Q: What does r2SCAN meta-GGA give for Heusler TiPd2Al(110) surface (19.7 Å film)?
A: The workfunction is 4.30 eV.

Task: estimate the HSE06 hybrid DFT result for ZrNb2C2(100) surface [Immm, No. 71] (6.4 Å film).
Answer: workfunction 3.31 eV

Task: estimate the SevenNet-0 (machine-learned potential) result for neutral V_Al (next to 6 Al and 6 Ti) in HfGa2-type TiAl2 (24-atom cell, Ti-rich).
Answer: formation energy 1.24 eV

Q: What does r²SCAN+SOC give for HgZnS2(010) surface [Pna2_1, No. 33] (11.9 Å film)?
A: The E_vac − E_CBM is 4.39 eV.

Task: estimate the r²SCAN+rVV10+SOC result for a neutral Mg-on-Ca antisite in CaMg2AsSb [P3m1] (45-atom cell, from the pure elements).
Answer: formation energy 2.10 eV

Task: estimate the DFT (PBEsol) result for Li_Zn (4-fold site) in Ba2Au4AgZn3 [C222, No. 21] (1 in 9).
Answer: unit-cell edge length a 6.523 Å, unit-cell edge length b 6.618 Å, c lattice constant 10.39 Å, mean dopant–neighbour distance over the 4 closest atoms 2.835 Å and lattice volume change on a per-atom basis 0.271 %

Task: estimate the r²SCAN+SOC result for YAlGe [I4/mmm].
Answer: mean density of states in a window of roughly ±0.4 eV centred on EF 0.392 states/eV per atom

Task: estimate the r2SCAN meta-GGA result for a neutral Ir vacancy (6-fold site) in MgIr2 [P63/mmc] (36-atom cell).
Answer: average nearest-neighbor outward relaxation at the defect site -0.011 Å and maximum host-atom displacement 0.030 Å

Task: estimate the r2SCAN meta-GGA result for neutral V_Fe (4-fold site) in Fe5Al3B2 [P4/mbm, No. 127] (40-atom cell) (remark: doubtful).
Answer: average nearest-neighbor outward relaxation at the defect site -0.070 Å and maximum host-atom displacement 0.113 Å

Task: estimate the r2SCAN meta-GGA result for the (10-10) surface of SrMgAu2Ga2 [P-3m1] (3.9 Å film).
Answer: surface energy σ 1.06 J/m2

Q: What does BEEF-vdW give for the (11-20) surface of BaRhBiO6 [P312] (5.4 Å film)?
A: The VBM depth below vacuum is 6.31 eV.

Q: What does PBEsol+D3(BJ) give for neutral V_Tl in CsTlO2 [R-3m, No. 166] (28-atom cell)?
A: The net μ_spin per cell is 3 Bohr magnetons and the max. atomic spin moment ms is 0.310 Bohr magnetons.

Task: estimate the r2SCAN meta-GGA result for P_B in AlB2-type CrB2 (12.5% P).
Answer: unit-cell edge length a 3.071 Å, c lattice constant 3.170 Å, mean dopant–neighbour distance over the 3 closest atoms 1.889 Å and lattice volume change on a per-atom basis 10.14 %

Task: estimate the r2SCAN meta-GGA result for orthorhombic SrSnO3 [Pnma, No. 62].
Answer: theoretical Eg 2.62 eV
Measurements on it find a band gap of 4.16 eV.

Task: estimate the DFT (PBEsol) result for Ta2VFe [Fm-3m, No. 225].
Answer: minimum optical phonon frequency ω_min at the Γ point (imaginary modes negative) 167.5 cm^-1

Task: estimate the PBEsol+D3(BJ) result for BaZnIn3(100) surface [I4mm, No. 107] (4.7 Å film).
Answer: mean density of states in a window of roughly ±0.2 eV centred on EF 0.589 states/eV per atom